Calculated properties

## Cu2Ge3O8 (space group C2/m)
GGA-PBEsol results
remark: not the ground state; doubtful: the gap is so narrow that the bands may be crossed or inverted
calculated electronic band gap: 0.0 eV